crystal; symmetry; case; method; cleavage energy [J/m²]
CdTiCl6; C2; sheet, 1 layer; LDA; 0.2